Simulation summary

compound; symmetry; method; remark; mixing enthalpy with respect to C2/m MgC2 and C2/m SrC2 [meV/atom]
SrMg3C8; Cm; DFT (PBEsol); doubtful: the cell and its end members may not have kept one structure; 60.70
monoclinic SrMgC4; #12; r²SCAN+D4; doubtful: it includes the strain energy of another functional's geometry; 1.289